formula & symmetry & case & functional & remark & result \\
\hline
p(2×2)-O/Ir(111) (0.25 ML, fcc hollow) & - & F atom (bonded to B, and to Ir of the surface) of intact adsorbed BF3, surface coverage 0.98 nm⁻² & r2SCAN on r2SCAN+rVV10 geometries & a bond of the surface opens & Bader charge of F (ground state) -0.75 e; Bader charge of F (with the core hole, counting its charge) -0.05 e; adsorbate's gain of Bader electrons with the core hole (which overstates the charge transfer) 0.29 \\
amorphous InGaZnO4 with 6.9 OH per nm² & - & F atom (bonded to Si; F-Si 1.63 Å; one of 2 alike) of intact adsorbed SiF4, coverage 0.86 per nm² & r2SCAN on r2SCAN+rVV10 geometries & one small patch, and a learned potential made the glass; the surface is metastable, as it has a lower form; a bond of the surface opens & Bader charge of F (ground state) -0.84 e; Bader charge of F (with the core hole, counting its charge) -0.01 e; adsorbate's gain of Bader electrons with the core hole (which overstates the charge transfer) 0.13; range of the initial-state F 1s shifts over the like atoms (highest less lowest) 0.66 eV \\
wurtzite GaN & - & defect pair of F in an interstitial position and N-site O (F_i–O_N), charge 0, atom: F with 5 Ga at 1.89 to 2.42 Å, 1 O at 2.22 Å and 4 N at 2.38 to 2.45 Å, part of the defect & r²SCAN & - & Bader charge of F (ground state) -0.83 e \\
pristine TiN(100) & - & F atom (in F5Mo; bonded to Mo, and to Ti of the surface; one of 4 alike) of the adsorbed product of the step MoF6 → MoF5* + F*, surface coverage 0.86 nm⁻² & r2SCAN on r2SCAN+rVV10 geometries & the program warned about the relaxation's electronic state; may be in another magnetic state; the product may have lower forms; may include a change of magnetic state & Bader charge of F (with the core hole, counting its charge) -0.02 e; adsorbate's gain of Bader electrons with the core hole (which overstates the charge transfer) 0.60 \\
bare Rh(111) & - & F atom (bonded to 3 Rh of the surface) of reacted SF6 (split into F3S (on Rh) and 3 × F (on Rh)), coverage 1.01 per nm² & r2SCAN on r2SCAN+rVV10 geometries & other products may be lower & Bader charge of F (ground state) -0.63 e; Bader charge of F (with the core hole, counting its charge) -0.04 e; adsorbate's gain of Bader electrons with the core hole (which overstates the charge transfer) 0.46 \\
amorphous Al2O3 with 7.2 F atoms/nm² & - & surface F atom (bonded to 2 Al; 0.1 Å above the adsorbate-free surface's top heavy atom) beside intact adsorbed BCl3, surface coverage 0.90 nm⁻² & r2SCAN on r2SCAN+rVV10 geometries & one small patch, and a learned potential made the glass; the surface is metastable, as it has a lower form; partly dissociated, with a bond stretched by over 18%; at best metastable, as a reacted form is lower; a bond of the surface opens & Bader charge of F (ground state) -0.87 e; Bader charge of F (with the core hole, counting its charge) -0.04 e \\
diamond-cubic Ge & Fd-3m & defect pair of F in an interstitial position and a substitutional Si atom (F_i–Si_Ge), at the measured lattice, charge +1, atom: F with 1 Si at 1.69 Å and 1 Ge at 1.99 Å, part of the defect & r²SCAN & - & Bader charge of F (ground state) -0.90 e \\
Al1 Ni3 & Pm-3m & F diffusing interstitially, at the top of the highest barrier on the 3D diffusion pathway, 2 Al and 4 Ni neighboring F & r²SCAN & run without spin, though r2SCAN would give the crystal moments & Bader charge of F -0.94 e; Bader volume of F 8.0 Å³ \\
additional F atom in a-Ti35Si22N43 & - & in one cell, at the most stable site, with nearby atoms Ti 2.01, Ti 2.02, Si 2.32 Å away & r²SCAN & a learned potential made the glass & Bader charge of F -0.77 e; rough partial volume of F 2.4 Å³; change in the cell's magnetic moment on adding F -0.25 μB; largest displacement of a host atom (one of Ti) 1.10 Å \\
OH-terminated α-quartz SiO2(0001) with 9.7 OH nm⁻² as geminal silanols & - & F atom (bonded to O of the surface; accepting an H bond from O) of reacted F2 (split into FHO (with OH from the slab, with no bond to the surface) and F (on Si)), surface coverage 0.70 nm⁻² & r2SCAN on r2SCAN+rVV10 geometries & other products may be lower & Bader charge of F (ground state) -0.23 e \\
Si(100)-(2×1), with one H on each dimer atom & - & F atom (bonded to Si of the surface; one of 3 alike) of reacted ClF3 (split into Cl (on Si) and 3 × F (on Si)), coverage 0.85 per nm² & r2SCAN on r2SCAN+rVV10 geometries & other products may be lower & Bader charge of F (ground state) -0.86 e; Bader charge of F (with the core hole, counting its charge) -0.06 e; adsorbate's gain of Bader electrons with the core hole (which overstates the charge transfer) 0.16; range of the initial-state F 1s shifts over the like atoms (highest less lowest) 0.24 eV \\
gaseous trifluoroacetic acid (CF3COOH) & - & F atom (bonded to C; one of 3 alike), molecule in vacuo & r2SCAN on r2SCAN+rVV10 geometries & - & Bader charge of F (ground state) -0.65 e; Bader charge of F (with the core hole, counting its charge) 0.09 e \\